Calculated properties

crystal	theory	result
B in a void of the film (site 1, with 2 Ti and 4 Si as neighbours) at a contact of amorphous Ti0.50Si0.50 on Si, wide sample 8	r2SCAN (VASP, relaxed)	dopant segregation energy referenced to the bulk -0.456 eV; change in electron Schottky barrier height 0.0143 eV; extra volume due to the impurity atom 4.91 Å3
S substituting for Ge in plane 1 at the interface of amorphous Ti₀.₃₃(Si,Ge)0.67 on Si₀.₅Ge₀.₅ (site 3, with 1 Ti, 2 Ge and 1 Si neighbors, sample 2)	r2SCAN (VASP, relaxed)	dopant segregation energy referenced to the bulk -1.49 eV; change in electron Schottky barrier height -0.657 eV; extra volume due to the impurity atom 2.78 Å3
B for Si in plane 4 (site 1, with 2 Ge and 2 Si as neighbours) at a contact of amorphous Ti0.50(Si,Ge)0.50 on Si0.5Ge0.5, sample 14	HSE06+SOC	dopant segregation energy referenced to the bulk -0.518 eV; change in electron Schottky barrier height 0.779 eV
Ga for Si in plane 2 (site 1, with 3 Ge and 1 Si as neighbours) at a contact of amorphous Ti0.50(Si,Ge)0.50 on Si0.5Ge0.5, sample 4	HSE06+SOC	dopant segregation energy referenced to the bulk -0.736 eV; change in electron Schottky barrier height 0.198 eV
P_Si defect coordinated to 2 Ge and 2 Si at site 2 in plane 3 of Si₀.₅Ge₀.₅/a-Ti₀.₆₂(Si,Ge)0.38 junction sample 1	r2SCAN (VASP, unrelaxed)	dopant segregation energy referenced to the bulk -0.714 eV; change in electron Schottky barrier height -0.517 eV
Se substituting for Si in plane 2 (site 1, 4 Si neighbors) at the a-Ti₀.₃₃Si₀.₆₇/Si interface, sample 3	r2SCAN (our DFT code, unrelaxed)	dopant segregation energy referenced to the bulk -0.54 eV; change in electron Schottky barrier height -0.595 eV
Sb for Si in plane 3 (site 1, with 2 Ge and 2 Si as neighbours) at a contact of amorphous Ti0.50(Si,Ge)0.50 on Si0.5Ge0.5, sample 16	r2SCAN (VASP, relaxed)	dopant segregation energy referenced to the bulk -1.08 eV; change in electron Schottky barrier height -0.428 eV; extra volume due to the impurity atom 7.75 Å3
tin incorporated in the film on the silicon site surrounded by 6 titanium and 2 silicon atoms (site 1) in sample 11 of silicon contacted with amorphous Ti₀.₅₀Si₀.₅₀	PET-MAD (a learned potential, unrelaxed)	dopant segregation energy referenced to the bulk 0.567 eV
In for Si in plane 4 (site 4, with 4 Si as neighbours) at a contact of amorphous Pt0.50Si0.50 on Si, sample 1	r2SCAN (VASP, relaxed, k points: 4, spin orbit: False)	dopant segregation energy referenced to the bulk -0.248 eV; change in electron Schottky barrier height -0.140 eV; extra volume due to the impurity atom 9.36 Å3
indium incorporated interstitially in an amorphous Ti₀.₅₀(Si,Ge)0.50 film contacting Si₀.₅Ge₀.₅ (site 1 of sample 15, with 1 titanium, 5 germanium and 2 silicon neighbors)	PET-MAD (a learned potential, unrelaxed)	dopant segregation energy referenced to the bulk -0.157 eV
Al substituting for Ge in plane 1 at the interface of amorphous Ti₀.₅₀(Si,Ge)0.50 on Si₀.₅Ge₀.₅ (site 4, with 3 Ti, 2 Ge and 1 Si neighbors, sample 9)	HSE06+SOC	dopant segregation energy referenced to the bulk -0.714 eV; change in electron Schottky barrier height 0.185 eV
As dopant occupying the Ge position surrounded by 3 Ti and 2 Si within amorphous Ti₀.₃₃(Si,Ge)0.67 in contact with Si₀.₅Ge₀.₅ (site 5 of sample 3)	PET-MAD (a learned potential, unrelaxed)	dopant segregation energy referenced to the bulk -0.714 eV
Ga for Si in plane 3 (site 2, with 4 Si as neighbours) at a contact of amorphous Ti0.50Si0.50 on Si, sample 1	r2SCAN (our DFT code, unrelaxed)	dopant segregation energy referenced to the bulk -0.541 eV; change in electron Schottky barrier height 0.412 eV
Ga substituting for Si in plane 4 (site 2, 4 Si neighbors) at the a-Co₀.₅₀Si₀.₅₀/Si interface, sample 2	r2SCAN (our DFT code, unrelaxed, k points: 4)	dopant segregation energy referenced to the bulk -0.193 eV; change in electron Schottky barrier height 0.414 eV
amorphous Ti₀.₅₀Ge₀.₅₀ contact on Ge (sample 2) with B at void site 1 of the film, next to 3 Ti and 5 Ge atoms	HSE06+SOC	dopant segregation energy referenced to the bulk -0.0246 eV; change in electron Schottky barrier height 0.0689 eV
In substituting for Si in plane 2 (site 1, 4 Si neighbors) at the a-Ti₀.₅₀Si₀.₅₀/Si interface, sample 1	PET-MAD (a learned potential, unrelaxed)	dopant segregation energy referenced to the bulk -0.341 eV
Se substituting for Ge in plane 3 (site 3, 2 Ge and 2 Si neighbors) at the a-Ti₀.₅₀(Si,Ge)0.50/Si₀.₅Ge₀.₅ interface, sample 10	r2SCAN (VASP, relaxed)	dopant segregation energy referenced to the bulk -1.34 eV; change in electron Schottky barrier height -0.505 eV; extra volume due to the impurity atom 3.24 Å3
phosphorus incorporated on the silicon site surrounded by 1 Ni, 2 Ge and 2 Si (plane 2, site 4) in sample 4 of Si₀.₅Ge₀.₅ contacted with amorphous Ni₀.₅₀(Si,Ge)0.50	HSE06+SOC	dopant segregation energy referenced to the bulk -1.23 eV; change in electron Schottky barrier height -0.171 eV
Sb substituting for Si in plane 3 (site 2, 4 Si neighbors) at the a-Ti₀.₆₂Si₀.₃₈/Si interface, sample 2	HSE06+SOC	dopant segregation energy referenced to the bulk -0.601 eV; change in electron Schottky barrier height -0.332 eV
C for Si in the film (site 1, with 1 Ti, 1 Ge and 3 Si as neighbours) at a contact of amorphous Ti0.50(Si,Ge)0.50 on Si0.5Ge0.5, sample 12	r2SCAN (VASP, relaxed)	dopant segregation energy referenced to the bulk -0.0761 eV; change in electron Schottky barrier height -0.179 eV; extra volume due to the impurity atom -18.8 Å3
sample 8 of an amorphous Ti₀.₅₀Si₀.₅₀ contact to Si with C inserted in a void within the film (site 2, without neighbours)	r2SCAN (VASP, relaxed)	dopant segregation energy referenced to the bulk -0.0511 eV; change in electron Schottky barrier height -0.0808 eV; extra volume due to the impurity atom -1.22 Å3
carbon incorporated in the film on the silicon site surrounded by 1 nickel and 3 silicon atoms (site 1) in sample 3 of silicon contacted with amorphous Ni₀.₅₀Si₀.₅₀	r2SCAN (VASP, relaxed)	dopant segregation energy referenced to the bulk -0.139 eV; change in electron Schottky barrier height -0.0347 eV; extra volume due to the impurity atom -12.3 Å3
wide model 7 of the a-Ti₀.₅₀Si₀.₅₀/Si interface with As_Si in plane 4 (site 1, 4 Si in the first shell)	r2SCAN (VASP, relaxed)	dopant segregation energy referenced to the bulk -0.554 eV; change in electron Schottky barrier height -0.379 eV; extra volume due to the impurity atom 1.46 Å3
Sn for Ge in plane 1 (site 4, with 2 Ti and 2 Si as neighbours) at a contact of amorphous Ti0.50(Si,Ge)0.50 on Si0.5Ge0.5, wide sample 5	PET-MAD (a learned potential, unrelaxed)	dopant segregation energy referenced to the bulk -0.504 eV